First-principles data

crystal; space group; case; method; remark; result
monoclinic Sn2Mg2As3P; C2; hydrogen at an interstitial site (H_i); r2SCAN+rVV10; may include the filling of a band; H binding energy (one added atom) -1.41 eV
Tb4Pb2C; I4/mmm; interstitial H; r2SCAN meta-GGA; in a cell of 14 atoms; "H binding energy (one added atom) -0.26 eV; effective volume of one added hydrogen atom 2.5 Å^3"